First-principles data

[PBEsol] Al3BN2P2 (P3m1), (11-20) surface, 8.2 Å film: surface energy = 0.67 J/m²
[r2SCAN] La3Ni2N3P2 (I4/mmm), (100) surface, 5.7 Å film: surface energy = 1.57 J/m²